crystal  space group  theory  result
Na3Zn2AuO6  C2/m  r2SCAN  Zn-site Vzz 3.22 ×10²¹ V/m²; EFG asymmetry (Zn) 0.15; magnitude of CQ(Zn) 9.49 MHz; highest pure quadrupole resonance frequency of zinc 2.83 MHz
ReSi  P213  r2SCAN  average Bader volume of Re 16.2 Å3; average Bader volume of Si 10.9 Å3